Simulation summary

At the harmonic transition-state theory on rev-vdW-DF2 level, HCO(a) → CO(a) + H(a) on Al3Sc(111)-Al/Sc (remark: this method missed its lab check on barriers) shows a decadic logarithm of the forward rate coefficient in s⁻¹ at 200 °C of 6.0, a decadic logarithm of the forward rate coefficient in s⁻¹ at 300 °C of 7.5, a decadic logarithm of the forward rate coefficient in s⁻¹ at 400 °C of 8.6 and a log10(k_rev/s⁻¹) at 300 °C, per site at unit coverages of 6.9. At the harmonic transition-state theory on RPBE//rev-vdW-DF2 level, splitting of chemisorbed SiH2CH3 into adsorbed SiHCH3 and a hydrogen adatom on Si-terminated NiSi2(111) shows a decadic logarithm of the forward rate coefficient in s⁻¹ at 200 °C of 3.5, a decadic logarithm of the forward rate coefficient in s⁻¹ at 300 °C of 5.0, a decadic logarithm of the forward rate coefficient in s⁻¹ at 400 °C of 6.1 and a log10(k_rev/s⁻¹) at 300 °C, per site at unit coverages of 6.2. At the harmonic transition-state theory on r²SCAN+rVV10//rev-vdW-DF2 level, the elementary step cyclo[CH2CH2CH2CH2CH2CH2CH2CH2]* → cyclo[CH2CH2CH2CH2CH2CH2CH2CH]* + H* on the Ir(211) surface (remark: the same calculation in rev-vdW-DF2 missed its lab check on barriers) shows a decadic logarithm of the forward rate coefficient in s⁻¹ at 200 °C of 10.5, a decadic logarithm of the forward rate coefficient in s⁻¹ at 300 °C of 10.9, a decadic logarithm of the forward rate coefficient in s⁻¹ at 400 °C of 11.2, a log10(k_rev/s⁻¹) at 300 °C, per site at unit coverages of 2.7 and a base-10 logarithm of the reactive sticking coefficient at 300 °C of 0.0. According to harmonic transition-state theory on rev-vdW-DF2, the reaction CHOH* → CH* + OH* on Al-terminated γ-TiAl(110) (remark: this method missed its lab check on barriers) has a decadic logarithm of the forward rate coefficient in s⁻¹ at 200 °C of 12.8, a decadic logarithm of the forward rate coefficient in s⁻¹ at 300 °C of 12.8, a decadic logarithm of the forward rate coefficient in s⁻¹ at 400 °C of 12.8 and a log10(k_rev/s⁻¹) at 300 °C, per site at unit coverages of -6.2.